formula & space group & system & theory & remark & result \\
\hline
Ag$_{5}$Ba & P6/mmm & DFT-r2SCAN optimised crystal structure & PBEsol & - & product of bulk resistivity and electron mean free path for current along a, with constant mean free path 20.1 ×10⁻¹⁶ Ω m²; c-axis ρ₀λ figure of merit in the constant-mean-free-path approximation 9.25 ×10⁻¹⁶ Ω m²; resistivity scaling figure of merit ρλ (constant-λ approximation, from orientation-averaged σ) 14.5 ×10⁻¹⁶ Ω m² \\
Ru$_{2}$MgSc$_{3}$ & P4/mmm & DFT-r2SCAN optimised crystal structure & r2SCAN & - & ⟨v$_{F}$⟩ 5.52 ×10⁵ m/s \\
wurtzite Al0.75Sc0.25N with Be on 4.17% of the cation sites and O on 4.17% of the anion sites & - & stress-free, one quasi-random Al34Sc12Be2N46O2 cell, single domain & r2SCAN & the same calculation in r2SCAN+rVV10 missed its lab check & piezoelectric strain coefficient d$_{33}$ 14.6 pm/V; piezoelectric strain coefficient d$_{31}$ -5.4 pm/V; piezoelectric strain coefficient d$_{15}$ -2.2 pm/V; clamped-film piezoelectric coefficient d33,f along c 9.14 pm/V \\
HfO$_{2}$(-111) (monoclinic, clean surface) & - & band of the antisymmetric deformation of CH3 bonded to N (mixed with the umbrella of CH3 bonded to N; the higher in wavenumber of 2 such; 2 modes per cell) at the reacting site after the step SiMe3(NMe2) → SiMe3* + NMe2*, 1.3 nm² supercell & PBEsol & not checked against measurements; the product may have lower forms; rough, from few k-points & per-cell infrared absorption intensity summed over x and y in the surface plane 13 km/mol \\
OH-terminated amorphous SiO$_{2}$ (4.1 OH nm⁻²) & - & reaction Mo(C6H6)2 → Mo(C6H6)* + C6H6, 1.45 nm² surface unit cell & r2SCAN+rVV10 & this method missed its lab check on barriers; a lower path may exist; one patch of a glass that a learned potential made; the products lie above the transition state; the slab has a lower form & ΔE‡ (from the adsorbed state) 1.69 eV \\
amorphous MoO3 with 4.1 OH per nm² (a model of molybdenum's native oxide) versus amorphous Si3N4 with 4.3 NH2 and 4.3 NH per nm² & - & initial uptake of tris(acetylacetonato)ruthenium with no inhibitor, gas-phase precursor at a pressure of 10 Pa & transition-state theory on HSE06-D3(BJ)//r2SCAN+rVV10 (no better than guessing on published processes) & r2SCAN+rVV10 missed its lab check on sticking probabilities; first steps on ideal surfaces, not a film's selectivity; one patch of a glass that a learned potential made; the slab has a lower form; this approach missed its lab check on selectivity; uptake on oxidised Mo is rough & log10 of the uptake rate ratio, surface-oxidized Mo versus Si$_{3}$N$_{4}$, 150 °C 12.9; log10 of the uptake rate ratio, surface-oxidized Mo versus Si$_{3}$N$_{4}$, 350 °C 5.3 \\
vacancy-compensated Be-doped wurtzite Al$_{0.67}$Sc$_{0.33}$N (Be on 12.5% of cation sites, vacancies on 4.17% of N sites) & - & zero stress, one Al$_{26}$Sc$_{16}$Be$_{6}$N$_{46}$ SQS supercell, best unconstrained minimum-energy path found for switching 48 f.u. & r2SCAN+rVV10 & not checked against measurements & energy barrier for polarization reversal 43.9 meV per formula unit \\
Ru(CH2CHCH2)2(cod) adsorbed on Ru(0001) & - & cod: 1,5-cyclooctadiene & detailed balance with unit sticking on optB88-vdW//rev-vdW-DF2 & the same calculation in rev-vdW-DF2 missed its lab check on binding energies & log10(k$_{des}$/s⁻¹) at 200 °C 1.6; log10(k$_{des}$/s⁻¹) at 300 °C 4.3; log10(k$_{des}$/s⁻¹) at 400 °C 6.2 \\
ZrO$_{2}$ & P4$_{2}$/nmc & Sn-for-Zr substitution & r2SCAN with HSE06 band edges & a further charge may be stable & max. stable charge state q 0.00 e; lowest stable charge state q -2 e \\
BaPdSi & P213 & r2SCAN structure & r2SCAN+SOC & - & ⟨v$_{F}$⟩ 4.70 ×10⁵ m/s \\
wurtzite GaN & P63mc & Ca on Ga's site, charge -1, atom: N with 3 Ga at 1.88 to 1.89 Å and 1 Ca at 2.22 Å, 2.2 Å from the defect & r2SCAN ΔSCF & such values missed their lab check & N 1s core-level shift relative to the perfect crystal -1.30 eV; initial-state contribution to the N 1s core-level shift relative to the perfect crystal -1.43 eV; screening contribution to the N 1s binding-energy shift with respect to the pristine crystal 0.13 eV \\
amorphous In-Zn-O with In:Zn = 5:1 & - & O atom (bonded to 4 In; 3.50 Å from the defect) at interstitial H (charge -1; as a hydroxyl; nearest metals In at 2.6 Å, In at 2.7 Å, In at 2.8 Å, In at 2.9 Å and In at 2.9 Å) & HSE06 on r2SCAN geometries & such values missed their lab check; a learned potential made the glass; it may ionize in a larger cell; metals trap two of the electrons, and in HSE06 such forms are almost never as stable as charge +1; includes a lasting rearrangement of the glass & oxygen-17 quadrupolar coupling C_Q -2.60 MHz \\
Sc substituting for Al at the coincidence interface of Al3Sc(111) with Si-terminated 3C-SiC(111) & - & Γ = 1/1.16 nm⁻² (antisite atoms), 4:13 surface-cell registry, azimuthal rotation 13.9°, SiC strained 4.1% and 4.1% & r2SCAN & this method missed its lab check; an idealized interface, with no sites tried inside the SiC; the conductor would break within itself first & Rice–Wang ΔW per antisite atom segregated to the Al$_{3}$Sc fracture surface (negative if embrittling) 1.21 eV; change in work of separation normalised per unit area, antisite on the Al$_{3}$Sc fracture surface 0.17 J/m² \\
In-Ga-Zn oxide (amorphous, 2:1:3 metal atomic ratio) & - & Zn atom (neighbours O at 1.86, 1.91 and 1.99 Å; H at 1.71 Å; nearest metal Zn at 2.69 Å; 1.71 Å from the defect) at interstitial H (charge 0; as H on metal; nearest metals Zn at 1.7 Å, Zn at 1.8 Å, Zn at 2.1 Å, Zn at 3.5 Å and Ga at 3.5 Å) & LAK on r2SCAN geometries & a learned potential made the glass; the structure isn't a minimum in HSE06; the isotropic part lacks core polarization; this form is never the stable one in HSE06 & isotropic value of the ⁶⁷Zn hyperfine A tensor -22.2 MHz; ⁶⁷Zn hyperfine tensor eigenvalue closest to zero -8.0 MHz; ⁶⁷Zn hyperfine coupling A$_{yy}$ (intermediate-magnitude principal value) -26.5 MHz; ⁶⁷Zn hyperfine tensor eigenvalue of greatest magnitude -32.2 MHz \\
B2 RuTi & - & DFT-r2SCAN optimised crystal structure & r2SCAN+SOC + Boltzmann transport with a constant mean free path & the same calculation in r2SCAN missed its lab check & ordinary Hall effect (OHE) coefficient at 295 K (weak field, negative for electrons) 2.18 ×10⁻¹⁰ m³/C \\
Ge(111):Cl with one Cl per top Ge & - & etch step (*Ge)2GeCl2 + HCl(g) → (*Ge)GeCl3 + *GeH (HCl breaking the Ge-Ge back bond; once the site has reacted with 1 HCl), surface unit cell of 1.25 nm² & RPBE//r2SCAN+rVV10 & r2SCAN+rVV10 missed its lab check on barriers; a barrierless path may exist; a higher saddle may lie on the way; includes the strain of a crowded layer; other bonds change too; the saddle covers only a later part of the step & ΔE‡ relative to the adsorbed state 0.93 eV; transition state energy with respect to the separated reactants 0.97 eV; overall activation energy, taken as the largest climb from any state to a later one 0.97 eV \\
Cl⁺ elimination from MoCl$_{2}$(NH$_{2}$)⁺ in vacuum to yield MoCl(NH$_{2}$) & - & - & ωB97M-V//ωB97X-D3(BJ) & not checked against measurements & ΔE$_{diss}$(0 K) 8.86 eV \\
gas-phase dissociation Mo(NtBu)Cl2 → MoCl2 + NtBu & - & - & r2SCAN-D4//ωB97X-D3(BJ) & not checked against measurements & bond cleavage energy at 0 K 4.86 eV \\
gas-phase dissociative electron attachment e⁻ + ZrCpH → ZrH + Cp⁻ & - & - & CCSD(T)//ωB97X-D3(BJ) & not checked against measurements; a ground state's spin is unsure & reaction threshold energy from thermochemistry at 0 K 3.14 eV \\
reaction H$_{2}$O* + Cl* → HCl* + OH* on Si-terminated tetragonal MoSi$_{2}$(112) & - & - & RPBE//rev-vdW-DF2 & a lower minimum lies just before the saddle & activation barrier with respect to the separately adsorbed reactants 0.40 eV \\
β-Ga$_{2}$O$_{3}$ & - & interstitial Li, in the lowest-energy configuration along its migration path & PBEsol & not checked against measurements & ΔV$_{rel}$ (q = +1, E$_{F}$ = E$_{V}$) 6.1 Å3; relaxation volume ΔV$_{rel}$ of the +1 charge state, Fermi energy at the conduction band edge 13.4 Å3 \\
the aqueous cleavage of the Si-O bond of Si(OH)2-O in the ring Si(OH)2O(Si(OH)2O) (a cluster model of strained SiO2) by HF2⁻ & - & 3 further explicit waters, etchant at 1 mol/L, associative path & ωB97M-V/SMD//B3LYP-D4 & this method missed its lab check; the change with temperature is unreliable & ΔG‡ at 80 °C (maximum rise in G from the reactants or any prior minimum) 23.0 kJ mol⁻¹; common logarithm of the transition-state theory (TST) rate per bond per second in 1 molar etchant at 80 °C 9.5 \\
SiI$_{2}$ on Co/Si-terminated CoSi$_{2}$(110) & - & - & optB88-vdW//rev-vdW-DF2 & the same calculation in rev-vdW-DF2 missed its lab check on binding energies; an adsorbate has partly split & free energy of adsorption with harmonic vibrational contributions at 200 °C and 10 Pa -1.23 eV; free energy of adsorption with harmonic vibrational contributions at 300 °C and 10 Pa -0.96 eV; free energy of adsorption with harmonic vibrational contributions at 400 °C and 10 Pa -0.70 eV \\
amorphous In-Ga-O with In:Ga = 1:1 & - & Ga atom (bonded to 6 O; 3.74 Å from the defect) at an O vacancy holding one H (charge -1; as H on metal; the missing O was bonded to 3 In and 1 Ga; nearest metals Ga at 1.7 Å, In at 1.8 Å, In at 2.5 Å, Ga at 3.6 Å and Ga at 3.7 Å) & r2SCAN & such values missed their lab check; a learned potential made the glass; metals trap two of the electrons, and in HSE06 such forms are almost never as stable as charge +1 & ⁷¹Ga quadrupolar coupling constant C_Q -14.6 MHz; quadrupolar asymmetry parameter η$_{Q}$ 0.46 \\
*CH$_{3}$CN + *O → *CH$_{2}$CN + *OH on Co(0001) & - & - & harmonic transition-state theory on rev-vdW-DF2 & this method missed its lab check on barriers & log10 of the forward rate coefficient in s⁻¹ per surface site at 200 °C, for unit coverages of the reactants -0.4; log10 of the forward rate coefficient in s⁻¹ per surface site at 300 °C, for unit coverages of the reactants 1.9; log10 of the forward rate coefficient in s⁻¹ per surface site at 400 °C, for unit coverages of the reactants 3.5; lg(k$_{rev}$/s⁻¹) at 300 °C, site-normalised, unit coverages 7.3 \\
VAl$_{3}$ & I4/mmm & Al vacancy defect, TiAl3 prototype, Pearson symbol tI8 & PBEsol + transition-state theory with r2SCAN vibrations & the same calculation in r2SCAN missed its lab check on diffusion in compounds & lg D of the defect itself, ⊥ c, 300 °C, D in cm² s⁻¹ -7.6 \\
4H-SiC & P6$_{3}$mc & Fe-for-Si substitution, 4H polytype, charge -1, spin 5/2, on the hexagonal site of Si, about C3v symmetry, nucleus: C with 4 Si at 1.87 to 1.89 Å, 4.77 Å from the atom with the most spin, mean of 6 alike & HSE06 & - & isotropic ¹³C hyperfine coupling constant 1.73 MHz; ¹³C anisotropic hyperfine parameter b (A∥ = a + 2b) 0.47 MHz; ∫(ρ↑ − ρ↓) dV over the atom's Voronoi cell 0.014 electrons; s-projected spin magnetization within the atom's PAW sphere 0.002 electrons; p-orbital spin population in the atom's PAW sphere 0.008 electrons \\
cleavage of the Si–N bond of the silicon nitride cluster model Si(NH$_{2}$)F$_{2}$-N(SiH$_{3}$)$_{2}$ by HF in aqueous solution & - & explicit solvation by 3 further H2O, 1 mol dm⁻³ etchant, by an associative mechanism & ωB97M-V/C-PCM//B3LYP-D4 & this method missed its lab check; the change with temperature is unreliable; ωB97M-V's Si-N barriers are far below those from measured etch rates & common logarithm of the transition-state theory (TST) rate per bond per second in 1 molar etchant at 80 °C 5.1 \\
Al$_{2}$O$_{3}$ on GaAs(001) with Ga termination & - & Ga atom (bonded to 2 O at 1.85 to 1.95 Å and 2 As at 2.46 to 2.48 Å; 0.5 Å into the GaAs from the interface) in a stack & HSE06 & one small model of the interface & IAO partial charge on Ga in the ground state 0.68 e \\
NiAl(110) / cubic 3C-SiC(111) (Si-terminated) coincidence interface containing interstitial F & - & one solute per 1.16 nm² of interface, lattice-matched at 10:14 surface cells with a 10.9° twist, mismatch strain of 1.4% and -0.6% taken up by SiC & PBEsol & the same calculation in r2SCAN missed its lab check; an idealized interface, with no sites tried inside the SiC & Rice-Wang strengthening energy per solute atom (positive = strengthening, negative = embrittling), solute remaining on the NiAl surface -1.17 eV \\
otherwise H-terminated Si(001)-(2×1) & - & reaction F* + H* → HF(g) (recombinative desorption) at neighbouring atoms of two dimers in one row (Ge-F and Ge-H), surface cell area 2.36 nm² & HSE06-D3(BJ)//r2SCAN+rVV10 with a CCSD(T) cluster correction & not checked against measurements; a state with two lone dangling bonds may have a lower, spin-polarized form & surface reaction energy excluding product desorption 1.82 eV \\
gas-phase dissociative electron attachment e⁻ + WCl5(OMe2) → WCl4(OMe2) + Cl⁻ & - & - & PBE0-D3(BJ)//ωB97X-D3(BJ) & not checked against measurements & reaction threshold energy from thermochemistry at 0 K -0.75 eV \\